| Formula | Method | Remark | Result |
|---|---|---|---|
| hexagonal V2AlC (0001)/cubic CaO (100) interface | r²SCAN+rVV10 | this method failed a lab check: work of separation | ideal work of separation (W_sep) 1.01 J/m2 |
| Fm-3m NaBr(100) on R-3m NaYS2(10-14) | r²SCAN+rVV10 | - | ideal work of separation (W_sep) 0.697 J/m2; shortest interfacial contact distance 2.81 Å; interface dipole barrier -0.209 eV |
| Fm-3m BaTe(100) on I4/mmm Ba4As2O(001) | r²SCAN+rVV10 | - | ideal work of separation (W_sep) 0.781 J/m2; shortest interfacial contact distance 3.32 Å; interface dipole barrier 0.669 eV |
| enargite-type Cu3PSe4 (010)/tetragonal Rb2HgO2 (101) interface | r²SCAN+rVV10 | - | ideal work of separation (W_sep) 0.265 J/m2; shortest interfacial contact distance 3.29 Å; interface dipole barrier 1.13 eV |
| cubic CaO (100)/orthorhombic La3TaO7 (100) interface | r²SCAN+rVV10 | - | ideal work of separation (W_sep) 0.875 J/m2; shortest interfacial contact distance 2.38 Å; interface dipole barrier 1.23 eV |
| Fm-3m K2Te(110) on P-43m Cu3NbSe4(110), fit 2 | r²SCAN+rVV10 | - | ideal work of separation (W_sep) 0.559 J/m2; shortest interfacial contact distance 2.46 Å; interface dipole barrier -0.748 eV |
| cubic NaF (100)/cubic PbSe (100) interface, fit 2 | r²SCAN+rVV10 | - | ideal work of separation (W_sep) 0.286 J/m2; shortest interfacial contact distance 2.99 Å; interface dipole barrier -0.483 eV |
| orthorhombic V3B4 (001)/hexagonal AlN (10-10) interface | r²SCAN+rVV10 | this method failed a lab check: work of separation | ideal work of separation (W_sep) 2.81 J/m2 |
| hexagonal ScB2 (0001)/hexagonal AlN (0001)A interface | r²SCAN+rVV10 | this method failed a lab check: work of separation | ideal work of separation (W_sep) 3.98 J/m2 |
| hexagonal GaN (10-10)/hexagonal AlN (10-10) interface | r²SCAN+rVV10 | - | ideal work of separation (W_sep) 4.93 J/m2; shortest interfacial contact distance 1.87 Å; interface dipole barrier 0.473 eV |
| Fm-3m Pt(100) on Pnma Ir2Si(100) | r²SCAN+rVV10 | - | ideal work of separation (W_sep) 4.76 J/m2; shortest interfacial contact distance 2.44 Å; work function difference (Pt minus Ir2Si) 1.24 eV |
| P63/mmc Mg(0001) on Pnma NiGe(001) | r²SCAN+rVV10 | - | ideal work of separation (W_sep) 2.16 J/m2; shortest interfacial contact distance 2.62 Å; work function difference (Mg minus NiGe) -0.680 eV |
| orthorhombic GeSe (100)/TiO2 (100) (P4_2/mnm) interface | r²SCAN+rVV10 | - | ideal work of separation (W_sep) 0.272 J/m2; shortest interfacial contact distance 2.83 Å; interface dipole barrier -0.386 eV |
| chalcopyrite AgAlTe2 (110)/cubic AlSb (110) interface | r²SCAN+rVV10 | - | ideal work of separation (W_sep) 1.11 J/m2; shortest interfacial contact distance 2.64 Å; interface dipole barrier -0.0557 eV |
| tetragonal BiOBr (001)/tetragonal BiOCl (001) interface | r²SCAN+rVV10 | - | ideal work of separation (W_sep) 0.370 J/m2; shortest interfacial contact distance 3.65 Å; interface dipole barrier -0.0715 eV |
| monoclinic InNbO4 (010)/monoclinic InTaO4 (010) interface | r²SCAN+rVV10 | - | ideal work of separation (W_sep) 2.28 J/m2; shortest interfacial contact distance 2.22 Å; interface dipole barrier -0.0554 eV |
| hexagonal AlN (10-10)/rhombohedral InF3 (10-14) interface | r²SCAN+rVV10 | - | ideal work of separation (W_sep) 2.93 J/m2; shortest interfacial contact distance 1.70 Å; interface dipole barrier -3.01 eV |
| cubic TiPtGe (110)/cubic ZrO2 (110) interface | r²SCAN+rVV10 | - | ideal work of separation (W_sep) 2.11 J/m2; shortest interfacial contact distance 1.77 Å; interface dipole barrier 1.57 eV |
| orthorhombic Cu2SnTe3 (101)/t-ZrO2 (101) interface | r²SCAN+rVV10 | this method failed a lab check: work of separation | ideal work of separation (W_sep) 0.623 J/m2 |
| cubic LiZn (110)/rhombohedral InF3 (10-14) interface | r²SCAN+rVV10 | this method failed a lab check: work of separation | ideal work of separation (W_sep) 2.41 J/m2 |
| hexagonal WN (10-10)/B1 MgO (100) interface | r²SCAN+rVV10 | this method failed a lab check: work of separation | ideal work of separation (W_sep) 1.87 J/m2 |
| cubic AlP (110)/cubic LaAlO3 (110) interface, fit 2 | r²SCAN+rVV10 | - | ideal work of separation (W_sep) 0.959 J/m2; shortest interfacial contact distance 1.71 Å; interface dipole barrier 1.41 eV |
| rhombohedral B6As (0001)/SiC (111)B (F-43m) interface, fit 2 | r²SCAN+rVV10 | - | ideal work of separation (W_sep) 5.35 J/m2; shortest interfacial contact distance 1.62 Å; interface dipole barrier -0.481 eV |
| Ia-3 Sc2O3(100) on P63mc CdS(11-20) | r²SCAN+rVV10 | - | ideal work of separation (W_sep) 1.02 J/m2; shortest interfacial contact distance 2.10 Å; interface dipole barrier -1.26 eV |